{"compound": "monoclinic ZrO2", "system": "Cl–Sr complex (Cl_O–Sr_Zr), most favourable atomic arrangement for each defect charge", "method": "HSE06", "remark": "not checked against measurements", "relaxation volume for q = -2, EF at the VBM [Å³]": 17.9, "relaxation volume of the defect with charge -2, electron chemical potential at the CBM [Å³]": 19.0}
{"compound": "TiSi", "space_group": "Pnma", "system": "rearranged defect that replaces one Ti with B", "method": "r2SCAN", "relaxation volume V_rel calculated with a supercell of 192 lattice sites [Å³]": -5.8, "distance from the point-defect atom to the closest silicon atom [Å]": 2.02, "QTAIM charge of the B defect atom [e]": -1.91}
{"compound": "α-Al2O3", "system": "Mg–Mg complex (Mg_Al–Mg_Al), most favourable atomic arrangement for each defect charge", "method": "HSEsol", "remark": "not checked against measurements", "relaxation volume for q = -1, EF at the VBM [Å³]": 9.5, "relaxation volume of the defect with charge -1, electron chemical potential at the CBM [Å³]": 1.5}
{"compound": "TiAl2", "space_group": "Cmmm", "system": "O–vacancy complex (O_i–V_Al), Al vacancy on the 2d site, a < b", "method": "r2SCAN", "relaxation volume V_rel calculated with a supercell of 216 lattice sites [Å³]": -0.7, "distance from the point-defect atom to the closest aluminum atom [Å]": 1.97, "O defect to vacant-site-center distance [Å]": 1.57, "QTAIM charge of the O defect atom [e]": -1.65}
{"compound": "beta-Ga2O3", "system": "Mg–Zn complex (Mg_Ga–Zn_Ga), most favourable atomic arrangement for each defect charge", "method": "HSE06", "remark": "the spin is unsure; not checked against measurements", "Ω_rel at q = 0 [Å³]": 8.4}
{"compound": "MgO", "space_group": "Fm-3m", "system": "Rh-for-Mg substitution, most favourable atomic arrangement for each defect charge", "method": "r2SCAN", "remark": "not checked against measurements", "relaxation volume for q = -1, EF at the VBM [Å³]": 9.0, "relaxation volume of the defect with charge -1, electron chemical potential at the CBM [Å³]": -0.8}
{"compound": "α-quartz GeO2", "space_group": "P3121", "system": "N on O's site next to N on O's site, in its lowest form at each charge", "method": "r2SCAN", "remark": "the pair may not be bound; not checked against measurements", "relaxation volume for q = -2, EF at the VBM [Å³]": 4.0, "relaxation volume of the defect with charge -2, electron chemical potential at the CBM [Å³]": -9.3, "strain derivative of the defect formation energy, dE_f/dε, for biaxial tension in the (001) plane, q = -2, EF at the VBM [meV/%]": -34, "strain coefficient of the formation energy for uniaxial stress along [100], tension positive, charge state q = -2, EF = VBM [meV/%]": -12}
{"compound": "cubic Y2O3", "space_group": "Ia-3", "system": "Ca on Y's site next to Zr on Y's site, in its lowest form at each charge", "method": "DD-r2SCAN", "remark": "not checked against measurements", "relaxation volume for q = -1, EF at the VBM [Å³]": -2.6, "relaxation volume of the defect with charge -1, electron chemical potential at the CBM [Å³]": -7.3}